When SnGe5Si2 (space group Pmm2) is calculated with HISS, the calculated band gap is 0.8 eV.
We ran MS-B86bl on MgMo<sub>2</sub>Au<sub>3</sub> (space group P4/mmm, No. 123) and found that its density of states within about 0.2 eV of the Fermi level is 0.634 states/eV per atom.
We ran PBEsol on Hf<sub>3</sub>TiCN<sub>3</sub> (space group Pm-3m, No. 221) (remark: without LO-TO splitting) and found that its highest zone-center phonon is 617 cm-1.
When aluminum arsenate (space group Cmmm, No. 65) is calculated with PBEsol, the static dielectric constant is 12.